Computed values

Task: estimate the r2SCAN+rVV10 result for Janus SnSSe [P3m1, #156] (remark: doubtful).
Answer: hole eff. mass (directional harmonic avg.) 0.687 m0

Task: estimate the AM05 result for monoclinic HfSnSe2S2 [Cm, #8].
Answer: hole eff. mass (directional harmonic avg.) 0.296 m0

Task: estimate the GGA-PBEsol result for GaLuO3 [Cm] (remark: doubtful).
Answer: hole eff. mass (directional harmonic avg.) 1.201 m0

Q: What does GGA-PBEsol give for cubic Li3AgF4 [Im-3m, #229] (remark: doubtful)?
A: The hole eff. mass (directional harmonic avg.) is 1.180 m0.